Calculated properties

At the MACE-MPA-0 (machine-learned potential) level, Sr2CaGeO in P4/mmm (remark: doubtful: the cell and its end members may not have kept one structure) shows a mixing energy relative to Ca3GeO and Sr3GeO in the Pm-3m structure of 10.28 meV per atom.